Calculated properties

Ga2 Y1 Zn1 (Cmcm, #63) by r2SCAN meta-GGA → min. plasma freq. over all directions 3.50 eV, ω_p (maximum over directions) 4.98 eV, plasma energy along the a direction 4.87 eV, plasma frequency along the b axis 3.50 eV, plasma energy along the c direction 4.98 eV, root-mean-square band velocity at E_F 7.07 10⁵ m/s
Fe1 Mn1 Ni6 (Fm-3m, #225) by r2SCAN meta-GGA → min. plasma freq. over all directions 5.98 eV, ω_p (maximum over directions) 5.98 eV, plasma energy along the a direction 5.98 eV, plasma frequency along the b axis 5.98 eV, plasma energy along the c direction 5.98 eV, root-mean-square band velocity at E_F 5.91 10⁵ m/s
Rh1 Te2 (Pnma, #62) by DFT (PBEsol) → min. plasma freq. over all directions 1.48 eV, ω_p (maximum over directions) 3.13 eV, plasma energy along the a direction 3.13 eV, plasma frequency along the b axis 2.07 eV, plasma energy along the c direction 1.48 eV, root-mean-square band velocity at E_F 3.52 10⁵ m/s
Ag3Zn5Al3 (P3m1) by r2SCAN meta-GGA → min. plasma freq. over all directions 6.54 eV, ω_p (maximum over directions) 6.73 eV, ρλ figure of merit 12.1 10⁻¹⁶ Ω m², resistivity × electron MFP, best axis 11.8 10⁻¹⁶ Ω m², resistivity scaling figure of merit ρ_0 × λ (worst axis) 13.0 10⁻¹⁶ Ω m², root-mean-square band velocity at E_F 9.80 10⁵ m/s
La1 N8 Sr3 Ti4 (P4mm, #99) by r2SCAN meta-GGA → min. plasma freq. over all directions 2.07 eV, ω_p (maximum over directions) 2.54 eV, plasma energy along the a direction 2.54 eV, plasma frequency along the b axis 2.54 eV, plasma energy along the c direction 2.07 eV, root-mean-square band velocity at E_F 3.43 10⁵ m/s
Br5 Cu2 In6 O5 (Pmmn, #59) by r2SCAN meta-GGA → min. plasma freq. over all directions 0.20 eV, ω_p (maximum over directions) 3.21 eV, plasma energy along the a direction 3.20 eV, plasma frequency along the b axis 3.21 eV, plasma energy along the c direction 0.20 eV, root-mean-square band velocity at E_F 8.71 10⁵ m/s
Ta10Ga5GeC2 (Amm2) by r2SCAN meta-GGA → min. plasma freq. over all directions 2.37 eV, ω_p (maximum over directions) 2.98 eV, plasma energy along the a direction 2.98 eV, plasma frequency along the b axis 2.38 eV, plasma energy along the c direction 2.37 eV, root-mean-square band velocity at E_F 3.57 10⁵ m/s
La1 S1 Te2 (Cmcm, #63) by DFT (PBEsol) → min. plasma freq. over all directions 0.29 eV, ω_p (maximum over directions) 7.94 eV, root-mean-square band velocity at E_F 16.31 10⁵ m/s, ρλ figure of merit 19.2 10⁻¹⁶ Ω m², resistivity × electron MFP, best axis 12.7 10⁻¹⁶ Ω m², transport spin polarisation P_t (negative for minority spin) 0.00 %